Simulation summary

1. free pair of neutral iron and tin atoms, lowest electronic state located, positive if the negative end points away from Sn: scalar-relativistic r2SCAN dipole moment μ at an interatomic distance of 0.7 Å -0.07 D, dipole moment μ at an interatomic distance of 0.8 Å 0.96 D, dipole moment μ at an interatomic distance of 0.9 Å -1.48 D, dipole moment μ at an interatomic distance of 1 Å -0.05 D, dipole moment μ at an interatomic distance of 1.1 Å -1.63 D, dipole moment μ at an interatomic distance of 1.2 Å -1.29 D
2. hydroxylated m-HfO2(001) surface at a bridging OH coverage of 7.6 nm⁻², band of the antisymmetric Hf-O stretch of O bonded to three Hf (mixed with the bend of OH bonded to three Hf; skeletal bend at Hf bonded to six O; the highest in wavenumber of 3 such; one mode per cell) at the reacting site after the step O-H* + HfCl4 → O-HfCl3* + HCl, 1.1 nm² supercell: PBEsol (remark: the product may have lower forms) avg. bond length (stretching bonds) 2.097 Å
3. low-density amorphous InGaZnO4 (5.53 g/cm³) with one O atom replaced by N, oxygen position formerly bound to gallium (1.86 Å), zinc (1.96 Å) and indium (2.11 Å): HSE06 (relaxed in HSE06) (remark: a learned potential made the glass; not checked against measurements, and a related check on crystals missed; one site in one model) trap depth E_c − E_t (0/1+) 0.89 eV, trap depth E_c − E_t (1-/0) 0.91 eV, trap level E_t − E_v (1-/1+) 1.81 eV, trap level E_t − E_v (0/1+) 1.81 eV, trap level E_t − E_v (1-/0) 1.80 eV
4. 4H-SiC, interstitial fluorine, 4H, q = +1, Cs symmetry: r2SCAN F–C bond length at the defect 1.489 Å, net spin magnetic moment 0 μB
5. zinc-blende AlAs (space group F-43m), Al on As's site, in its lowest form at each charge: DD-r2SCAN (remark: not checked against measurements) lowest principal elastic dipole moment at charge -1 and E_F = E_v (positive sign: defect expands the lattice) 0.5 eV, median eigenvalue of P_ij for q = -1 and E_F = E_v (positive = lattice expansion) 7.1 eV, elastic dipole tensor, max. principal value (q = -1, E_F at VBM, > 0 for expansion) 8.3 eV
6. Mn_Al substitution at the Σ3 (112)[1-10] STGB in CsCl-type RuAl, 2.29 at/nm² of solute: LDA + Landauer transport (remark: the same calculation in r2SCAN missed its lab check on pure metals' clean boundaries; what a magnetic solute adds depends strongly on the functional; the functionals differ on the solute's moment; may not be converged) RA_doped − RA_clean 0.317 fΩ m², resistance-area product 0.936 fΩ m², R̄ 56.1 %, Landauer conductance per unit cross-sectional area 0.6000 ×10¹⁵ S/m²
7. tetragonal SnO, substitutional bromine impurity at the oxygen site: r2SCAN+rVV10 with HSE06 band edges + a hydrogenic model with r2SCAN's band mass (remark: an unsure finite-size correction; this method missed its lab check) trap level E_t − E_v (0/1+) 0.26 eV, trap depth E_c − E_t (0/1+) 0.01 eV
8. SiCl4 adsorbed on β-Si3N4(0001) carrying 6.0 Cl atoms and 6.0 NH groups per square nanometre, adsorbed as the whole molecule, 0.67 per square nanometre: RPBE-D3//r2SCAN+rVV10 (remark: not checked against measurements) adsorption energy E_ads (negative = exothermic) -0.30 eV
9. wurtzite ZnO with an oxygen vacancy at a 180° domain wall on the (10-10) plane, IDB*-type inversion domain wall (zigzag), defect in the +2 charge state, areal defect density 1/101 Å⁻²: HSE06 on r2SCAN+rVV10 geometries (remark: not checked against measurements; uncorrected for its images' field, which can attract the wall) trapping energy of the defect at the domain wall, positive if attractive 0.247 eV, magnitude of the energy change of the defect from one domain to the other 0.001 eV
10. H2 adsorbed on F-precovered Ir(111) with 13.6 F atoms per nm², 1.03 nm² surface supercell: optB88-vdW//rev-vdW-DF2 (remark: the same calculation in rev-vdW-DF2 missed its lab check on clean surfaces) E_ads (negative if bound) -0.78 eV
11. diamond-cubic Ge (space group Fd-3m), O on Ge's site, neutral, O relaxed off the site, 1e20 defects/cm³: HSE06 (partly with r2SCAN force constants) + T-matrix and Boltzmann transport (remark: the same calculation in r2SCAN missed its lab check; from a small supercell, whose images affect the defect strongly; rough, as an atom is too loosely held to be harmonic; rough, as it relaxed to another structure than r2SCAN's; that move may be an artifact of one k-point; rough, as its distortion may be an artifact of one k-point) defect contribution to the mean phonon scattering rate at 0.5 THz 4.0 ns⁻¹, defect contribution to the mean phonon scattering rate at 1 THz 180 ns⁻¹, defect contribution to the mean phonon scattering rate at 1.5 THz 54 ns⁻¹, defect contribution to the mean phonon scattering rate at 2 THz 75 ns⁻¹, defect contribution to the mean phonon scattering rate at 3 THz 85 ns⁻¹, defect contribution to the mean phonon scattering rate at 4 THz 32 ns⁻¹
12. interstitial O2 molecule in amorphous In-Ga-Zn oxide (In:Ga:Zn = 1:3:6), relative to O2 gas with E_F at the conduction band minimum, for a void-adjacent site whose q = 0 configuration is triplet O2 with neither O metal-bound: r2SCAN (remark: a learned potential made the glass; not checked against measurements, and a related check on crystals missed; without dispersion; one site in one model) defect formation energy, q = 0 0.76 eV, defect formation energy, q = -1 -0.04 eV
13. aqueous cleavage of the Si-Ge bond of Si(OSiH3)2(GeH3)-GeH3 (a cluster model of SiGe under its native oxide) by F⁻, with 3 extra explicit water molecules and 1 M etchant, via an associative route: ωB97M-V/SMD//B3LYP-D4 (remark: this method missed its lab check; rough, as its top isn't a saddle; ωB97M-V's barriers for Ge and SiGe are far above those from measured etch rates) gas-phase electronic contribution to ΔG‡ at 25 °C -32.6 kJ mol⁻¹, implicit-solvent correction to the activation free energy at 25 °C 1.7 kJ mol⁻¹, zero-point component ΔE_ZPE of the Gibbs activation energy at 25 °C 12.8 kJ mol⁻¹, ΔH_therm contribution to ΔG‡(25 °C) -1.5 kJ mol⁻¹, −TΔS contribution to ΔG‡ at 25 °C 62.3 kJ mol⁻¹
14. pristine (100) surface of TiN, reaction [C4H9O3P]H* + RuO4 → [C4H9O3P]ORuO2(OH)* at a full inhibitor layer of butylphosphonic acid (bound by BuPO3H2 → PC4H10O3* + ½ H2; 5.6 per nm²), 1.78 nm² surface unit cell: r2SCAN+rVV10 (remark: not checked against measurements; an unconfirmed saddle; its electronic state is in doubt; the adsorbed precursor is ionized, so this holds only at about one per cell) energy barrier with respect to the adsorbed state 1.46 eV
15. the aqueous cleavage of the Ti-O bond of Ti(OH)3-OTi(OH)3 (a cluster model of TiO2) by H2O2 (keeping its O-O bond), 3 further explicit waters, etchant at 1 mol/L, a path on which the metal first binds the new group: ωB97M-V/C-PCM//B3LYP-D4 (remark: this method missed its lab check; includes the metal's uptake of water; the metal may hold too few waters; forms with a further bridge, which can be much lower, were left out) free-energy change from the separated reactants to the third intermediate at 25 °C (scissile bond intact, incoming non-water group coordinated to the metal) -39.4 kJ mol⁻¹, relative Gibbs energy of TS4 (hydrogen transfer, 25 °C, separated reactants taken as zero) 23.6 kJ mol⁻¹, Gibbs energy of the fourth intermediate relative to the separated reactants (with the bond whole and a new group other than water on the metal, 25 °C) -5.6 kJ/mol, relative free energy ΔG of the Ti–O bond-breaking transition state TS5 at 25 °C (separated reactants taken as zero) 22.1 kJ mol⁻¹, Gibbs free energy of the product complex relative to the separated reactants at 25 °C 1.1 kJ mol⁻¹
16. amorphous SiO2 with 4.1 Si-CH3 per nm², etch step (*O)3Si(CH3) + HF(g) + H2O(g) → (*O)3SiF + CH4(g) + H2O(g) (HF replacing CH3, with H2O as the proton's relay), at a site where one Si atom starts bonded to O at 1.62, O at 1.64, O at 1.67, C at 1.85 Å, 1.45 nm² cell: r2SCAN+rVV10 (remark: one patch of a glass that a learned potential made; one site of one small amorphous model) ZPE correction to the activation energy from the adsorbed state -0.08 eV, ZPE(TS) − ZPE(separated reactants) 0.10 eV, ZPE correction to ΔE_coads of both molecules before reaction 0.18 eV
17. the aqueous cleavage of the Si-N bond of Si(NH2)F2-N(SiH3)2 (a cluster model of silicon nitride) by H3PO4, 3 further explicit waters, etchant at 1 mol/L, associative path: ωB97M-V/SMD//B3LYP-D4 (remark: this method missed its lab check) relative Gibbs energy of TS4 (hydrogen transfer, 25 °C, separated reactants taken as zero) -16.0 kJ mol⁻¹, ΔG of adduct intermediate IM4 with respect to the separate reactants at 25 °C -25.9 kJ mol⁻¹, free energy of the fifth transition state (hydrogen transfer) with respect to the isolated reactants at 25 °C -19.4 kJ mol⁻¹, relative Gibbs energy of intermediate 5 (adduct, 25 °C, separated reactants = 0) -34.7 kJ mol⁻¹, G_rel of the 6th TS (Si–N bond scission, T = 25 °C, zero at separated reactants) -17.6 kJ mol⁻¹, Gibbs free energy of the product complex relative to the separated reactants at 25 °C -47.2 kJ mol⁻¹
18. Pt(111)/a-Al2O3/Pt(111), Al atom (bonded to 4 O at 1.75 to 1.81 Å; 5.4 Å into the amorphous Al2O3 from the electrode's outer plane) in a stack: r2SCAN ΔSCF (remark: atoms' shifts narrowly missed their lab check; one small model of the interface; the oxide's binding energies are probably too high) XPS binding energy of Al 2p with respect to the Fermi level, calibrated to a single experimental line 74.42 eV
19. layered hexagonal (held flat) AlN with In on 16.7% of the cation sites, clamped to the wurtzite phase's (0001) plane at +2% biaxial strain, one quasi-random Al40In8N48 cell: r2SCAN (remark: not checked against measurements) energy relative to the wurtzite film 372.6 meV per formula unit
20. reaction Rh(Me-amd)(CO)2(g) → Rh(s) + 11/4 C(s) + CO2(g) + N2(g) + 9/4 CH4(g), Me-amd: N,N'-dimethylacetamidinate: rev-vdW-DF2 (remark: this method missed its lab check, putting depositions too far uphill) reaction energy (electronic) -2.78 eV, free energy of reaction, ΔG_r, at 200 °C and a partial pressure of 1 bar for each gas -4.74 eV, free energy of reaction, ΔG_r, at 300 °C and a partial pressure of 1 bar for each gas -5.10 eV, free energy of reaction, ΔG_r, at 400 °C and a partial pressure of 1 bar for each gas -5.45 eV
21. clean Ru(0001), reaction SiMe2Cl2 → SiC2H6* + Cl* + Cl* (in which further bonds part too; SiMe2Cl2 = dichlorodimethylsilane), A = 1.01 nm², P = 10 Pa: transition-state theory on optB88-vdW//r2SCAN+rVV10 (remark: r2SCAN+rVV10 missed its lab check on sticking probabilities; other bonds change too; with estimated vibrations) log₁₀ of the net reaction rate per surface site (s⁻¹) at 150 °C, side reactions ignored 1.7, log₁₀ of the net reaction rate per surface site (s⁻¹) at 250 °C, side reactions ignored 1.4, log₁₀ of the net reaction rate per surface site (s⁻¹) at 350 °C, side reactions ignored 1.2, log₁₀ of the net reaction rate per surface site (s⁻¹) at 450 °C, side reactions ignored 1.1
22. gaseous Ir(Me-amd)(C2H4), name: (N,N'-dimethylacetamidinato)(ethylene)iridium: ωB97M-V//ωB97X-D3(BJ) Ir 5d weight in the hole orbital created by vertical ionization 74 %, N 2p weight in the hole orbital created by vertical ionization 19 %, r_rms of the orbital vacated on vertical ionisation 1.5 Å
23. free pair of neutral tin and cesium atoms, lowest electronic state obtained, classical binary collision, repulsive part of the potential only, cesium on tin at rest, incident energy in the lab frame: scalar-relativistic r2SCAN (remark: not checked against measurements) elastic stopping cross section at 212 eV 647 eV Å², elastic stopping cross section at 636 eV 1210 eV Å², elastic stopping cross section at 2120 eV 2260 eV Å², elastic stopping cross section at 6359 eV 3600 eV Å²
24. Mn6 cluster adsorbed on clean GaN(10-10), lowest-energy flat-lying configuration: r2SCAN+rVV10 (remark: the flat form isn't level) smallest Mn-Mn separation within the cluster 2.61 Å, minimum distance to surface N atoms 1.96 Å, Q_Bader of the cluster 2.72 e, Hirshfeld net spin population N↑ − N↓ of the cluster 0.1 μB, adhesion energy relative to the free cluster frozen in its supported geometry (positive = bound) 11.60 eV